{"formula": "tetragonal ScZn2LiSe4", "sg": "#121", "case": "at 1 GPa", "xc": "HSE06", "softest optical mode frequency at q = 0 (negative if unstable) [1/cm]": 69.17}
{"formula": "tetragonal Sn4NiPd", "sg": "#123", "case": "at 4 GPa", "xc": "HSE06", "softest optical mode frequency at q = 0 (negative if unstable) [1/cm]": 80.53}
{"formula": "tetragonal K2RbH2F", "sg": "#139", "xc": "r²SCAN", "softest optical mode frequency at q = 0 (negative if unstable) [1/cm]": 59.18, "average high-frequency dielectric constant": 2.392, "long-wavelength refractive index n∞ averaged over polarisation directions": 1.546, "birefringence Δn (ne − no)": 0.003}
{"formula": "triclinic PbZrSrO5", "sg": "#2", "xc": "GGA-PBEsol", "softest optical mode frequency at q = 0 (negative if unstable) [1/cm]": -46.07}
{"formula": "Pb4MgS5", "sg": "R-3m", "case": "at 0.5 GPa", "xc": "PET-MAD-S 1.6 (machine-learned potential)", "softest optical mode frequency at q = 0 (negative if unstable) [1/cm]": 33.00}
{"formula": "trigonal TlSrNaCl6", "sg": "#149", "xc": "r²SCAN", "softest optical mode frequency at q = 0 (negative if unstable) [1/cm]": 17.01, "average high-frequency dielectric constant": 2.921, "long-wavelength refractive index n∞ averaged over polarisation directions": 1.709}
{"formula": "tetragonal AuMgP", "sg": "#129", "xc": "PET-MAD-S 1.6 (machine-learned potential)", "softest optical mode frequency at q = 0 (negative if unstable) [1/cm]": -42.56}
{"formula": "rhombohedral SnRh2Ba", "sg": "#166", "case": "uniaxial strain ε = +0.75% along [0001]", "xc": "GGA-PBEsol", "softest optical mode frequency at q = 0 (negative if unstable) [1/cm]": 54.91}
{"formula": "NiSi2P3", "sg": "Imm2", "case": "+3% uniaxial strain along [100]", "xc": "r²SCAN", "softest optical mode frequency at q = 0 (negative if unstable) [1/cm]": 140.5}
{"formula": "rhombohedral Hf2Si3C4Ge", "sg": "#160", "case": "at 6 GPa", "xc": "GGA-PBEsol", "softest optical mode frequency at q = 0 (negative if unstable) [1/cm]": 27.54}
{"formula": "orthorhombic BAl3P2As2", "sg": "#25", "xc": "r²SCAN", "softest optical mode frequency at q = 0 (negative if unstable) [1/cm]": 84.83, "lattice thermal conductivity at 300 K, averaged over x, y and z [W/m-K]": 30.05, "isotropic average of the lattice thermal conductivity tensor at 300 K in the absence of isotopic disorder [W/m-K]": 30.16}
{"formula": "NaAgF2", "sg": "P21/m", "case": "+2% uniaxial strain along [100], other dimensions held", "xc": "r²SCAN", "softest optical mode frequency at q = 0 (negative if unstable) [1/cm]": 65.77, "average high-frequency dielectric constant": 2.821, "long-wavelength refractive index n∞ averaged over polarisation directions": 1.680}